Calculated properties

K3V5O14 [P-1] was studied in r2SCAN, where its theoretical density equals 2.87 g/cm³, its E_hull (compound itself excluded from the hull) equals 39 meV atom⁻¹ and its E_coh equals 5.49 eV atom⁻¹. orthorhombic Ge2As2Se [Cmc2_1] was studied in r2SCAN+rVV10, where its theoretical density equals 5.13 g/cm³, its E_hull (compound itself excluded from the hull) equals 61 meV atom⁻¹ and its E_coh equals 3.47 eV atom⁻¹. monoclinic Zr4C3 [C2/m] was studied in PBEsol, where its theoretical density equals 6.52 g/cm³, its E_hull (compound itself excluded from the hull) equals 12 meV atom⁻¹ and its total DOS at the Fermi energy equals 0.35 per eV per atom. Within r2SCAN+U+rVV10, orthorhombic CaCu2O3 [Pmmn] is found to have a modulus of rigidity (G) of 34 GPa and a modulus of elasticity of 85 GPa. Within r2SCAN, tetragonal TiNb4O5 [P4/mmm] is found to have a modulus of rigidity (G) of 149 GPa and a modulus of elasticity of 373 GPa. hexagonal ordered NiSb0.5As0.5 [P-6m2] was studied in r2SCAN, intrinsic part, bands filled at 300 K (remark: two meshes differ by 41), where its σSH (r2SCAN, spin ∥ spin current) equals 9 ħ/e S/cm. BeO [F-43m] was studied in r2SCAN, where its bulk modulus K equals 225 GPa. As measured, BeO (wurtzite, P63mc) has a bulk modulus of 212 GPa (isothermal). monoclinic ScAlO3 [C2/m] (temperature: 300, grain: 20) was studied in Boltzmann equation in PET-MAD, on a structure that the potential relaxed and DFT didn't, where its orientationally averaged κph at T = 300 K from the BTE with MLIP force constants equals 23.54 W/mK, its MLIP-BTE lattice thermal conductivity κL in the best-conducting direction at 300 K equals 34.15 W/mK, its phonon thermal conductivity κph in the direction where it is lowest, from the Boltzmann equation with an ML potential at 300 K equals 15.03 W/mK, its κph anisotropy ratio (max/min, 300 K, MLFF + BTE) equals 2.27, its orientation-averaged phonon thermal conductivity at 300 K excluding phonon-isotope scattering (BTE with MLIP force constants) equals 23.56 W/mK and its average phonon linewidth-to-frequency ratio at 300 K from the Boltzmann transport equation with a machine-learned interatomic potential equals 0.95 %. Within r2SCAN+U, orthorhombic Sr3Ni2O5 [Immm] is found to have a net magnetic moment μ of 0.00 μB/atom. Within isotropic Eliashberg theory in r2SCAN, cubic NiZnGe [F-43m] (spin-orbit: if heavy) is found to have an isotropic Migdal–Eliashberg critical temperature of 0.5 K. Within Boltzmann equation in PET-OMat, on a structure that the potential relaxed and DFT didn't, monoclinic Pb3BiNiNb3O13 [Cc] (temperature: 300) is found to have an average phonon linewidth-to-frequency ratio at 300 K from the Boltzmann transport equation with a machine-learned interatomic potential of 11.59 %. Within r2SCAN, TaRe2Al [Fm-3m] is found to have a volume of 15.2 Å^3/atom. hexagonal Sn6SiO8 [P6_3mc] was studied in r2SCAN, where its net magnetic moment μ equals 0.00 μB/atom. Within HSE06, cubic FrMgF3 [Pm-3m] is found to have a volume of 15.6 Å^3/atom. scheelite-type ZrGeO4 was studied in HSE06, where its calculated E_gap equals 5.83 eV. tetragonal Ti2Fe2Ir2ZnSi [P4mm] was studied in r2SCAN, harmonic, where its highest r2SCAN phonon frequency equals 427 cm^-1, its lowest phonon frequency at cell-doubling wave vectors from r2SCAN (negative values denote imaginary modes) equals 79 cm^-1, its edge wavenumber ratio ν_high/ν_low for the first gap in the r2SCAN lattice vibration spectrum (1 in the absence of a gap) equals 1, its RMS displacement of Zn along one axis at 0 K (r2SCAN) equals 0.0371 Å, its average vibrational frequency of Zn (r2SCAN) equals 203 cm^-1 and its r²SCAN average force constant of zinc equals 168 N/m. 3R-MoS2 [R3m] was studied in r2SCAN+rVV10, where its lattice thermal conductivity along the most conductive direction at 300 K (BTE, r2SCAN) equals 100.31 W/mK and its gain in phonon thermal conductivity at 300 K on removing isotope scattering (r2SCAN with a dispersion correction) equals 18.2 %. monoclinic AgBiS2 [C2/c] was studied in r2SCAN, where its theoretical density equals 6.70 g/cm³, its E_hull (compound itself excluded from the hull) equals 10 meV atom⁻¹ and its E_coh equals 3.07 eV atom⁻¹. Experimentally, AgBiS2 (matildite, P-3m1) has a density of 6.9 g/cm³ (measured density). Within HSE06, rhombohedral K10Zn4Ge4SeS16 [R3m] is found to have a calculated E_gap of 3.15 eV. Within HSE06, trigonal NaZnGa3As2Se2 [P3m1] is found to have a calculated Eg^dir of 1.00 eV. LiNbO3-type ZnGeO3 [R3c] was studied in HSE06, where its net magnetic moment μ equals 0.00 μB/atom. monoclinic GeNb9O9Cl20F [Cm] was studied in r2SCAN+D4, where its volume equals 21.0 Å^3/atom. Within r2SCAN+D4, Mo2Si2P5 [R3m] is found to have a net magnetic moment μ of 0.00 μB/atom. rhombohedral MgAl2S4 [R-3m] was studied in rev-vdW-DF2, where its theoretical density equals 2.37 g/cm³ and its E_hull (compound itself excluded from the hull) equals 42 meV atom⁻¹.